Computed values

r2SCAN+U+rVV10 run on LiVF6 in P21 finished: theoretical band gap = 3.7 eV